1. β-NaFeO2-type magnesium silicon nitride, Rh(Mg) defect, sublattice concentration 1/8: MACE-MPA-0 (machine-learned potential) substitution energy 4.86 eV
2. Pb7S3SeTe3 (space group Cm), Bi(Pb) defect (site 4 of 7), sublattice concentration 1/21: PET-MAD-S 1.6 (machine-learned potential) substitution energy 1.00 eV
3. A15 Nb3Si, Mn(Nb) defect, sublattice concentration 1/24: HSE06 hybrid DFT substitution energy 2.10 eV
4. IrNi2 (space group I4/mmm), Pt(Ni) defect, sublattice concentration 1/18: DFT (PBEsol) substitution energy 0.00 eV